First-principles data

At the rev-vdW-DF2 level, the band of the Si-O stretch of OH bonded to Si (mixed with the motion of the slab's own bonds; bend of OH bonded to Si; the higher in wavenumber of 2 such; 2 modes per cell) at the reacting site after the step O-SiH2I* + H2O → O-SiH2(OH)* + HI (earlier: SiH2I2 binds at O-H and loses I as HI) on α-cristobalite SiO₂(101) surface with 4.9 single silanol groups per nm² (cell area 1.6 nm²) (remark: not checked against measurements; the product may have lower forms) shows an infrared intensity (per cell, field normal to the surface) of 120 km/mol.
According to PBEsol, the band of the antisymmetric C-H stretch of CH3 bonded to C (4 modes per cell) at the reacting site after the step Si-H* + Hf(MeCp)2Me(OMe) → Si-Hf(MeCp)2(OMe)* + CH4 on Si(100)-(2×1):H with one H bonded to each Si of every dimer (cell area 1.2 nm²) (remark: not checked against measurements; the product may have lower forms) has an infrared intensity (per cell, field normal to the surface) of 4.3 km/mol.